Q: What does r2SCAN give for a (100)-oriented Co1 Fe2 Pt1 surface (No. 119) (slab thickness = 5.4 Å)?
A: The net magnetic moment μ is 2.19 μ_B/atom.

Q: What does BEEF-vdW give for HoOH (F-43m)?
A: The net magnetic moment μ is 1.33 μ_B/atom.

Task: estimate the PBEsol result for Bi2 In1 Mg1 Mn4 Pd8 (No. 12).
Answer: net magnetic moment μ 1.09 μ_B/atom

Q: What does r2SCAN give for a (10-10)-oriented Co2 Ga4 Ir1 Ni1 surface (No. 166) (slab thickness = 4.7 Å)?
A: The net magnetic moment μ is 0.40 μ_B/atom.